Calculated properties

PBE+D3(BJ) gives bismuth incorporated on the selenium sublattice (site 3 of 4) in MoSe2TaTe2 (space group P1, no. 1) (1 in 8) an electronic DOS in a window of about ±0.4 eV centered on the Fermi energy of 0.546 states/eV per atom.
AM05 predicts that a neutral magnesium-on-gallium antisite defect (next to 4 Ga and 4 K) in Ga3K2Mg3 (space group R3m, no. 160) (32-atom cell) has an electronic DOS in a window of about ±0.4 eV centered on the Fermi energy of 0.297 states/eV per atom.
PBEsol predicts that AsNa2SbZn2 (space group P4mm, no. 99) (remark: doubtful) has an electronic DOS in a window of about ±0.4 eV centered on the Fermi energy of 0.074 states/eV per atom.
r²SCAN gives tin incorporated on the indium sublattice in indium bismuthide (space group F-43m, no. 216) (1 in 16) an electronic DOS in a window of about ±0.4 eV centered on the Fermi energy of 0.158 states/eV per atom.
PBE gives gold incorporated on the cobalt sublattice (next to 6 Co and 6 Cu) in AgCo2Cu (space group P-6m2, no. 187) (25% Au) an electronic DOS in a window of about ±0.4 eV centered on the Fermi energy of 0.874 states/eV per atom, a near-EF spin polarization of -63.11 % and a maximum spin magnetic moment on a single atom of 1.783 Bohr magnetons.
rev-vdW-DF2 predicts that a neutral sulfur-on-tungsten antisite defect in S2Se2TaW (space group P-6m2, no. 187) (24-atom cell) has an electronic DOS in a window of about ±0.4 eV centered on the Fermi energy of 0.470 states/eV per atom.
PBEsol gives cadmium incorporated on the sodium sublattice in BaBrNNa2 (space group P4/mmm, no. 123) (6.25% Cd) an electronic DOS in a window of about ±0.4 eV centered on the Fermi energy of 0.209 states/eV per atom.
LDA (VWN) predicts that AlCuSc2 (space group Fm-3m, no. 225) has an electronic DOS in a window of about ±0.4 eV centered on the Fermi energy of 0.823 states/eV per atom.
PBEsol gives Co3Ge2Hf3Si (space group P-6, no. 174) an electronic DOS in a window of about ±0.4 eV centered on the Fermi energy of 0.631 states/eV per atom and a near-EF spin polarization of 1.52 %.
r²SCAN gives silver incorporated on the copper sublattice in AlCuSe4Si (space group C2, no. 5) (1 in 6) (remark: doubtful) an electronic DOS in a window of about ±0.4 eV centered on the Fermi energy of 0.247 states/eV per atom.
SCAN gives Cd3Ni3S4 (space group Pm, no. 6) (remark: doubtful) an electronic DOS in a window of about ±0.4 eV centered on the Fermi energy of 0.312 states/eV per atom.
r²SCAN predicts that AsNb3P2 (space group Cm, no. 8) has an electronic DOS in a window of about ±0.4 eV centered on the Fermi energy of 0.230 states/eV per atom.
PBE gives Ti2IrNiSi2 (space group P21/m) an electronic DOS in a window of about ±0.4 eV centered on the Fermi energy of 0.674 states/eV per atom.
revTPSS predicts that a neutral vacancy on the carbon sublattice in C3Hf4N (space group Pm-3m, no. 221) (32-atom cell) has an electronic DOS in a window of about ±0.4 eV centered on the Fermi energy of 0.197 states/eV per atom.
optB88-vdW predicts that selenium incorporated on the sulfur sublattice (site 1 of 6) in MoPdS6Ti (space group Cm, no. 8) (1 in 30) has an electronic DOS in a window of about ±0.4 eV centered on the Fermi energy of 0.248 states/eV per atom.
PBE+D3(BJ) gives As substituting for S (next to 3 Nb) in NbMoS4 (space group P-6m2) (1 in 16) an electronic DOS in a window of about ±0.4 eV centered on the Fermi energy of 0.404 states/eV per atom.
AM05 predicts that AuCd (space group R-3m) has an electronic DOS in a window of about ±0.4 eV centered on the Fermi energy of 0.293 states/eV per atom.
PBE gives tungsten digermanide (space group I4/mmm, no. 139) an electronic DOS in a window of about ±0.4 eV centered on the Fermi energy of 0.262 states/eV per atom.
optB88-vdW predicts that gold incorporated on the copper sublattice (next to 2 Al, 6 Cu and 4 Ni) in AlCu2Ni (space group P2/m, no. 10) (under +3.6% of biaxial strain in the (010) plane (on the ordered crystal's own axes), 6.25% Au) has an electronic DOS in a window of about ±0.4 eV centered on the Fermi energy of 0.442 states/eV per atom.
r²SCAN+D3(BJ) predicts that AlAsGaN (space group P3m1, no. 156) (remark: doubtful) has an electronic DOS in a window of about ±0.4 eV centered on the Fermi energy of 0.093 states/eV per atom.
PBEsol gives niobium incorporated on the hafnium sublattice in tetratantalum hafnium pentacarbide (space group R-3m, no. 166) (1 in 4) an electronic DOS in a window of about ±0.4 eV centered on the Fermi energy of 0.292 states/eV per atom.
WC predicts that yttrium incorporated on the magnesium sublattice in Ga2MgP2 (space group P63/mmc, no. 194) (25% Y) has an electronic DOS in a window of about ±0.4 eV centered on the Fermi energy of 0.156 states/eV per atom.
LDA gives Ge2HfSi2Ti3 (space group Fmmm, no. 69) an electronic DOS in a window of about ±0.4 eV centered on the Fermi energy of 0.648 states/eV per atom.
LDA (VWN) gives nickel incorporated on the iridium sublattice in AlCu6Ir (space group P4/mmm, no. 123) (1 in 4) an electronic DOS in a window of about ±0.4 eV centered on the Fermi energy of 0.372 states/eV per atom.
LDA predicts that Ga2H2Sr (space group P-3m1, no. 164) has an electronic DOS in a window of about ±0.4 eV centered on the Fermi energy of 0.058 states/eV per atom.
PBEsol predicts that face-centered cubic rhodium has an electronic DOS in a window of about ±0.4 eV centered on the Fermi energy of 1.342 states/eV per atom.
PBE predicts that vanadium incorporated on the niobium sublattice in AlCNbTi (space group P-3m1, no. 164) (12.5% V) has an electronic DOS in a window of about ±0.4 eV centered on the Fermi energy of 0.356 states/eV per atom.
LDA gives HfTaTe4 (space group P2/m, no. 10) an electronic DOS in a window of about ±0.4 eV centered on the Fermi energy of 0.515 states/eV per atom.
vdW-DF2 predicts that a neutral vacancy on the hafnium sublattice (site 2 of 2) in C6Hf2NbTa3 (space group Pm, no. 6) (24-atom cell) has an electronic DOS in a window of about ±0.4 eV centered on the Fermi energy of 0.267 states/eV per atom.
r²SCAN gives a neutral Mo vacancy in A15 Mo3Os (space group Pm-3n) (32-atom cell) an electronic DOS in a window of about ±0.4 eV centered on the Fermi energy of 0.899 states/eV per atom.
LDA predicts that Al3IrRh2 (space group Cmmm, no. 65) (remark: doubtful) has an electronic DOS in a window of about ±0.4 eV centered on the Fermi energy of 0.282 states/eV per atom.
LDA gives bismuth incorporated on the selenium sublattice in 1T-platinum diselenide (space group P-3m1, no. 164) (1 in 18) (remark: doubtful: the average over energy may be far from the value at the Fermi level itself, and can even change the other way) an electronic DOS in a window of about ±0.4 eV centered on the Fermi energy of 0.277 states/eV per atom.